DFT results

Q: What does rev-vdW-DF2 give for a bilayer of WSiGeN4 (N-Ge-N-W-N-Si-N from the bottom) on MoSi2N4 in AbBcBbA CbBaBbC stacking (stacking listed bottom to top, anions in uppercase, layers strained to a common in-plane lattice constant) (remark: not checked against measurements)?
A: The total energy minus that of the AbBcBbA BaAcAaB stacking is 34.84 meV per unit cell, the interlayer gap Δz between the interfacial atomic planes is 3.059 Å, the electrostatic potential jump from the vacuum below to the vacuum above is 531.5 mV, the ω_shear (rigid layers) is 9.1 cm^-1 and the interlayer breathing frequency ω_LB in the rigid-layer model is 26.8 cm^-1.